Computed values

Task: estimate the DFT-r2SCAN result for MgCdV3O8 (P63mc).
Answer: magnetic moment 0.23 μB per atom